Simulation summary

formula & system & theory & remark & C_Q(¹¹⁵In) [MHz] \\
\hline
amorphous InGaZnO4 with a low mass density of 5.24 g cm⁻³ & In atom (bonded to 6 O; 3.85 Å from the defect) at an O vacancy holding two H (charge +2; as one H on metal and a hydroxyl; the missing O was bonded to 2 In and 1 Ga; nearest metals Ga at 1.8 Å, In at 2.3 Å, In at 2.4 Å, Ga at 3.2 Å and In at 3.4 Å) & LAK on r2SCAN geometries & such values missed their lab check, which had only other elements; a learned potential made the glass & 174 \\